Calculated properties

| crystal | space group | case | method | work function [eV] |
|---|---|---|---|---|
| SrMnCuGe2 | I-4m2, No. 119 | (001) surface, outermost layer Sr, subsurface Ge | r²SCAN | 2.4 |
| Ti3AlN | Cmcm, No. 63 | (010) surface, outermost layer a half layer of Al, subsurface 2 Ti | r²SCAN | 4.8 |
| EuNi5As3 | Cmcm | (021) surface, ending in Eu over Ni | r²SCAN | 3.9 |
| Nb7S8 | P3m1, No. 156 | (10-11) surface, outermost layer 2 S, subsurface Nb | r²SCAN | 3.8 |
| Ta3Mo5 | Immm, No. 71 | (013) surface, outermost layer Ta, subsurface Mo | r²SCAN | 3.8 |
| V2FeGe | Ama2, No. 40 | (001) surface, outermost layer Ge, subsurface V | r²SCAN | 4.6 |
| ZrNiSi | Pnma, No. 62 | (101) surface, outermost layer ZrSi, subsurface Zr | r²SCAN | 3.4 |
| Ti2AlC | R3m, No. 160 | (01-12) surface, outermost layer Ti, subsurface C, Ti and Al | r²SCAN | 3.2 |